| crystal | symmetry | system | theory | remark | result |
|---|---|---|---|---|---|
| Ga2Co2Ge | P-3m1 | +1% (0001) biaxial strain | DFT (LDA) | - | density of states N(E) averaged over approximately EF ± 0.2 eV 0.684 states/eV per atom |
| InSr | Pm-3m | - | DFT-PBEsol | - | density of states N(E) averaged over approximately EF ± 0.2 eV 0.578 states/eV per atom; average vF 7.352 10⁵ m/s; modulus of rigidity (Hill average) 19.96 GPa; E_VRH 49.40 GPa; ΔE relative to R-3m -109.6 meV per atom; isotropic Poisson ratio (VRH) 0.238 |
| Mo3Ge | P63/mmc | - | DFT (LDA) | - | mean atomic volume 14.7 Å3/atom |
| phosphorus trifluoride | P63 | P = 3 GPa | r2SCAN+D3(BJ) | doubtful | directionally averaged hole effective mass (harmonic mean) 7.170 m0 |
| SrPbZn2O2S2 | P3m1 | +2.4% uniaxial strain along [11-20] | r2SCAN+rVV10 | - | lattice constant a 3.855 Å; c 11.76 Å; ρ_calc 5.634 g/cc; avg. NN distance rNN 2.146 Å; shortest O–X distance (X in the first shell) 1.903 Å; maximum first-shell O–neighbour separation r_max 1.919 Å |
| Sn2AgNiPd4 | P4/nmm | - | DFT-r2SCAN | - | density of states N(E) averaged over approximately EF ± 0.4 eV 0.535 states/eV per atom |
| BeCdHg4Zn2Te8 | Cm | - | DFT-r2SCAN | - | directionally averaged hole effective mass (harmonic mean) 0.119 m0 |
| Au2ZnGeSe4 | Pmn21 | - | SCAN0 | - | calculated band gap Eg 2.08 eV |
| SnCuRhTi | F-43m | - | TASK | doubtful: the gap is so narrow that the bands may be crossed or inverted | calculated band gap Eg 0.03 eV |
| Al4PtRh3 | Pmmm | - | DFT-HSE06 | without LO-TO splitting | highest optical phonon frequency at Γ 337 1/cm |
| CrWO6 | - | 2D form | DFT-HSE06 | - | calculated band gap Eg 2.07 eV |
| Ga2CaTe4 | P-42m | - | DFT-PBEsol | - | lowest ω_opt(Γ) (< 0 if imaginary) 39.48 1/cm; onset energy of strong light absorption (abs. coeff. 10/μm) 2.148 eV; reflectance (589 nm) 30.16 %; refractive index at a wavelength of 589 nm 3.374; optical extinction coefficient at a wavelength of 589 nm 0.440; refractive index at a wavelength of 193 nm 1.577 |
| titanium nitride bromide | R-3m | +1.5% (0001) biaxial strain | HSE06+D3(BJ) | - | calculated minimum vertical band gap 2.364 eV |
| AlScLa2O6 | P-6m2 | - | SevenNet-0 (machine-learned potential) | - | lowest ω_opt(Γ) (< 0 if imaginary) 59.72 1/cm |
| Pt3Ir | Pm-3m | - | DFT-PBEsol | - | mean atomic volume 14.7 Å3/atom |
| NiFe7 | Cmmm | +3.6% (001) biaxial strain | DFT-r2SCAN | - | density of states N(E) averaged over approximately EF ± 0.2 eV 0.693 states/eV per atom; electron spin polarization in an energy window around EF -59.57 %; largest on-site spin moment 2.787 μ_B |